DFT results

Tl2ScF5 (C2/c) by DFT-r2SCAN -> principal EFG component Vzz at the Tl site -4.96 ×10²¹ V/m², electric field gradient asymmetry η at the thallium nucleus 0.95, principal EFG component Vzz at the Sc site 3.54 ×10²¹ V/m², electric field gradient asymmetry η at the scandium nucleus 0.43, magnitude of the Sc quadrupole coupling constant 18.8 MHz, highest pure quadrupole resonance frequency of scandium 3.96 MHz
K3Zn2FeF9 (C2/m) by r²SCAN+U -> maximum local spin magnetic moment μ_spin within a sphere 3.48 μ_B
Cs6H3ClF2 (C2/m, monoclinic) by r²SCAN+rVV10 -> splitting of the top two valence bands 0.00 eV
Ca6N3HBr2 (P-3m1, trigonal) by DFT-r2SCAN -> second-order elastic constant C11 134 GPa, second-order elastic constant C12 37.4 GPa, second-order elastic constant C13 24.9 GPa, second-order elastic constant C33 95.2 GPa, second-order elastic constant C44 32.8 GPa, second-order elastic constant C14 -0.4 GPa